* In3IrMg4 in P4/mmm: DFT-r2SCAN spectral extent of optical hyperbolicity 0.00 eV, average imaginary part of the interband relative permittivity (800–2500 nm) 45
* Ni4Sr3Si4 in Immm: DFT-r2SCAN spectral extent of optical hyperbolicity 0.00 eV, average imaginary part of the interband relative permittivity (800–2500 nm) 32
* PbNi2Er2 in Cmmm: DFT-r2SCAN spectral extent of optical hyperbolicity 0.00 eV, average imaginary part of the interband relative permittivity (800–2500 nm) 30
* Al2AuRh in Amm2: DFT-r2SCAN spectral extent of optical hyperbolicity 0.00 eV, average imaginary part of the interband relative permittivity (800–2500 nm) 38
* Ga4Rh2Mg3 in C2/m: DFT-r2SCAN spectral extent of optical hyperbolicity 0.00 eV, average imaginary part of the interband relative permittivity (800–2500 nm) 21
* In3Te in I4/mmm: r²SCAN+rVV10 spectral extent of optical hyperbolicity 0.00 eV, average imaginary part of the interband relative permittivity (800–2500 nm) 60
* Pt2AcLiGe2 in P-3m1: DFT-r2SCAN spectral extent of optical hyperbolicity 0.00 eV, average imaginary part of the interband relative permittivity (800–2500 nm) 20
* CrVB4 in P6/mmm: DFT-r2SCAN spectral extent of optical hyperbolicity 0.00 eV, average imaginary part of the interband relative permittivity (800–2500 nm) 49
* BaSr4Zn5 in P4/mmm: DFT-r2SCAN spectral extent of optical hyperbolicity 0.00 eV, average imaginary part of the interband relative permittivity (800–2500 nm) 28
* Ga4Pd3Sr in P4/mmm: DFT-r2SCAN spectral extent of optical hyperbolicity 0.00 eV, average imaginary part of the interband relative permittivity (800–2500 nm) 36
* LaPtAg in Pnma: DFT-r2SCAN spectral extent of optical hyperbolicity 0.00 eV, average imaginary part of the interband relative permittivity (800–2500 nm) 37
* AlAg3La2 in Fmmm: DFT-r2SCAN spectral extent of optical hyperbolicity 0.00 eV, average imaginary part of the interband relative permittivity (800–2500 nm) 37
* La3B2N4 in Immm: DFT-r2SCAN spectral extent of optical hyperbolicity 0.07 eV, average imaginary part of the interband relative permittivity (800–2500 nm) 4.8
* SnMg5Y6 in Cmmm: DFT-r2SCAN spectral extent of optical hyperbolicity 0.00 eV, average imaginary part of the interband relative permittivity (800–2500 nm) 22
* Sr2Pt3Zn4Al in P-4m2: DFT-r2SCAN spectral extent of optical hyperbolicity 0.00 eV, average imaginary part of the interband relative permittivity (800–2500 nm) 39
* Zn2Pd4La3 in C2/m: DFT-r2SCAN spectral extent of optical hyperbolicity 0.00 eV, average imaginary part of the interband relative permittivity (800–2500 nm) 43